DFT results

Crystal; Symmetry; System; observed; Functional; Calculated electronic band gap [eV]
anatase-type SnO2; I41/amd; +1% uniaxial strain along [001]; SnO2 (P42/mnm): band gap = 3.5 eV (n-type electrode); PBE0@PBE; 4.19
CdZnSi₂O₆; #146; -; -; HSE06@PBE; 4.81